## Pnma NiGe(101) on F-43m CdSe(110)
r2SCAN+rVV10 results
smallest cross-interface atomic separation: 2.37 Å
interfacial dipole energy: -0.284 eV

## Pt₂Si(100)/SrSe(100) interface
r2SCAN+rVV10 results
smallest cross-interface atomic separation: 2.64 Å
interfacial dipole energy: 2.13 eV

## Na₂S₅(011) on top of CdP₂(100)
r2SCAN+rVV10 with HSE06 band edges results
barrier height for holes going from Na₂S₅ to CdP₂: -1.32 eV
barrier height for electrons going from CdP₂ to Na₂S₅: -0.654 eV

## C2/m CoGe(100) on P63/mmc GaSe(0001)
r2SCAN+rVV10 results
smallest cross-interface atomic separation: 2.48 Å
interfacial dipole energy: 0.448 eV

## Ca₂SiO₄(010) on top of AgCoO₂(0001)
r2SCAN+rVV10 with HSE06 band edges results
barrier height for holes going from Ca₂SiO₄ to AgCoO₂: -2.34 eV
barrier height for electrons going from AgCoO₂ to Ca₂SiO₄: 0.799 eV

## Al(100)/BeAl₂O₄(100)
r2SCAN+rVV10 with HSE06 band edges results
remark: this method failed a lab check: a barrier's change between two metals on one substrate
Schottky barrier height for electrons: 3.09 eV
Schottky barrier height for holes: 5.31 eV

## BeS(110) on top of orthorhombic SrZrO₃(001)
r2SCAN+rVV10 with HSE06 band edges results
barrier height for holes going from BeS to SrZrO₃: 2.60 eV
barrier height for electrons going from SrZrO₃ to BeS: 1.37 eV

## V/BAs(110)
DFT (r2SCAN) results
energy per unit interface area: 0.739 J/m^2

## Fm-3m Li2Te(111) on Fm-3m SnF3(111)
r2SCAN+rVV10 results
work of separation W_sep: 0.789 J/m^2
smallest cross-interface atomic separation: 1.80 Å
interfacial dipole energy: -0.758 eV

## ZrCoBi(110)/Cu₂O(110) interface
r2SCAN+rVV10 results
smallest cross-interface atomic separation: 2.13 Å
interfacial dipole energy: 0.483 eV

## AuBr(001)/Ge(100) interface
r2SCAN+rVV10 results
work of separation W_sep: 0.309 J/m^2
smallest cross-interface atomic separation: 3.04 Å
interfacial dipole energy: -0.448 eV

## NiGe on CdS(10-10)
r2SCAN with HSE06 band edges results
remark: this method failed a lab check: a barrier's change between two contacts on one III–V crystal; this method failed a lab check: a barrier's change between two nitrides or other such compounds on Si or Ge
Schottky barrier height for electrons: 0.377 eV
Schottky barrier height for holes: 1.79 eV

## Cd-doped Cu at 600 K
DFT (r2SCAN) results
free energy of grain boundary segregation: -0.506 eV
segregation energy at the most favourable site: -0.812 eV
excess volume per solute atom: 8.48 Å³

## K₃OI(110) on top of ZnPdF₆(011̄2)
r2SCAN+rVV10 with HSE06 band edges results
barrier height for holes going from K₃OI to ZnPdF₆: 3.29 eV
barrier height for electrons going from ZnPdF₆ to K₃OI: 1.74 eV

## CdSnAs₂(110) on top of c-BN(110)
r2SCAN+rVV10 with HSE06 band edges results
barrier height for holes going from CdSnAs₂ to BN: 2.16 eV
barrier height for electrons going from BN to CdSnAs₂: -3.45 eV

## TiAl(001)/PbSe(100) interface
r2SCAN+rVV10 results
smallest cross-interface atomic separation: 2.53 Å
interfacial dipole energy: 0.239 eV

## CdSe/AlSb₀.₆₈₇₅As₀.₃₁₂₅ heterostructure, strained to InAs (110)
HSE06 with spin–orbit coupling results
remark: this method failed a lab check: barrier for electrons
barrier height for electrons going from CdSe to AlSb0.6875As0.3125: 1.18 eV

## Fm-3m BaO(100) on F-43m VFeSb(110)
r2SCAN+rVV10 results
work of separation W_sep: 1.21 J/m^2
smallest cross-interface atomic separation: 1.76 Å
interfacial dipole energy: -2.95 eV

## InI(001) on top of tetragonal BaTiO₃(110), lattice match 2
r2SCAN+rVV10 with HSE06 band edges results
barrier height for holes going from InI to BaTiO₃: 2.52 eV
barrier height for electrons going from BaTiO₃ to InI: 0.650 eV

## Si/Si₀.₅₆₂₅Ge₀.₄₀₆₂₅Sn₀.₀₃₁₂₅ heterostructure, strained to Si₀.₂₅Ge₀.₇₅ (001)
HSE06 with spin–orbit coupling results
barrier height for electrons going from Si to Si₀.₅₆₂₅Ge₀.₄₀₆₂₅Sn₀.₀₃₁₂₅: 0.412 eV
barrier height for holes going from Si to Si₀.₅₆₂₅Ge₀.₄₀₆₂₅Sn₀.₀₃₁₂₅: -0.218 eV
calculated band gap of Si: 0.627 eV
calculated band gap of Si₀.₅₆₂₅Ge₀.₄₀₆₂₅Sn₀.₀₃₁₂₅: 0.822 eV

## Ga₂AsP(100) [zincblende (110)]/PbSe(100) interface, lattice match 3
r2SCAN+rVV10 results
work of separation W_sep: 0.442 J/m^2
smallest cross-interface atomic separation: 2.51 Å
interfacial dipole energy: 0.681 eV

## cubic GeTe(110)/ScAlN₂(010) [wurtzite (10-10)] interface
r2SCAN+rVV10 results
work of separation W_sep: 1.59 J/m^2
smallest cross-interface atomic separation: 1.93 Å
interfacial dipole energy: 2.31 eV

## fcc Co(111)/cubic CdSe(110) interface, lattice match 2
r2SCAN+rVV10 results
remark: this method failed a lab check: work of separation
work of separation W_sep: 1.50 J/m^2

## Ti(0001)/LaS(100) interface
r2SCAN+rVV10 results
work of separation W_sep: 2.05 J/m^2
smallest cross-interface atomic separation: 2.49 Å
contact potential difference (CPD): 2.79 eV

## Fm-3m Xe(110) on F-43m ScNiBi(110)
r2SCAN+rVV10 results
work of separation W_sep: 0.268 J/m^2
smallest cross-interface atomic separation: 3.23 Å
interfacial dipole energy: -1.10 eV

## Ba₂SnO₄(001)/Ba₂In₂O₅(100) interface
r2SCAN+rVV10 results
smallest cross-interface atomic separation: 2.11 Å

## CsF(100) on top of SnO₂(110), lattice match 2
r2SCAN+rVV10 with HSE06 band edges results
barrier height for holes going from CsF to SnO₂: 0.632 eV
barrier height for electrons going from SnO₂ to CsF: 5.12 eV

## PtF₄(010) on top of ZnO(101̄0)
r2SCAN+rVV10 with HSE06 band edges results
barrier height for holes going from PtF₄ to ZnO: -0.560 eV
barrier height for electrons going from ZnO to PtF₄: 0.220 eV

## La₂O₂Se(011̄1)/ilmenite-type CaSnO₃(011̄2) interface
r2SCAN+rVV10 results
work of separation W_sep: 1.13 J/m^2
smallest cross-interface atomic separation: 2.09 Å
interfacial dipole energy: -0.0680 eV

## CaMg₂N₂(0001) on top of CuBSe₂(110), lattice match 2
r2SCAN+rVV10 with HSE06 band edges results
barrier height for holes going from CaMg₂N₂ to CuBSe₂: 0.752 eV
barrier height for electrons going from CuBSe₂ to CaMg₂N₂: 1.71 eV

## AlAs(100)/MgF₂(100) interface
r2SCAN+rVV10 results
work of separation W_sep: 1.07 J/m^2
smallest cross-interface atomic separation: 1.73 Å
interfacial dipole energy: 1.22 eV

## WZn/a-HfO₂ stack
r2SCAN with HSE06 band edges results
remark: a learned potential made the glass; doubtful
Schottky barrier height for holes: 4.01 eV